Calculations on HfNbInC [No. 164] with PBEsol yield a lowest optical phonon at the zone centre (negative if imaginary) of 58.48 cm⁻¹.
Calculations on Pt₅PbP [No. 123] with MACE-MPA-0 (machine-learned potential) yield a lowest optical phonon at the zone centre (negative if imaginary) of 48.20 cm⁻¹.
With SevenNet-0 (machine-learned potential), we obtain for HgMgSeTe [P3m1] a lowest optical phonon at the zone centre (negative if imaginary) of 20.98 cm⁻¹.
Calculations on Ti₃Cu₇ [No. 12] with EAM (force field) yield a lowest optical phonon at the zone centre (negative if imaginary) of 65.10 cm⁻¹.